DFT results

With r2SCAN with hybrid band edges, we obtain for the 4H-SiC–a-Lu0.6Sc0.4O1.5 interface (remark: a learned potential made the glass) a hole barrier of 2.254 eV.
With r2SCAN+rVV10 with HSE06 band edges, we obtain for In (101) on top of CaF2 (111) an electron barrier of 3.37 eV.
With r²SCAN, we obtain for ZrAg deposited on Si (001) an interface energy of -0.97 J/m².
With r²SCAN, we obtain for Pt/GaAs junction, Pt(001) on GaAs(001), with Te_As at the interface (at a coverage of 1.56 × 10¹⁴ atoms cm⁻²) (remark: a lone dopant may differ; an idealized interface; this method failed its lab check on Si and Ge) an electron barrier of 0.60 eV and a hole barrier of 0.36 eV.